First-principles data

PET-MAD-S 1.6 (machine-learned potential) gives tungsten selenide (W<sub>5</sub>Se<sub>8</sub>) in C2/m a lowest zone-centre optic mode frequency (negative when imaginary) of 34.55 cm^-1.